Calculated properties

adsorbate-free Cu(111), surface Cu atom (bonded to 9 Cu, and to C and Co of the adsorbate; 0.1 Å above the adsorbate-free surface's top heavy atom; one of 2 alike) beside intact adsorbed Co(CO)3(NO), coverage 1.14 per nm²; PBEsol ΔSCF on r2SCAN+rVV10 geometries (remark: its lab check passed, but had no case like this); E_B(Cu 2p3/2) (E_F = 0, calibrated to one experimental line): 932.68 eV; Cu 2p3/2 core-level shift with respect to the substrate line: -0.14 eV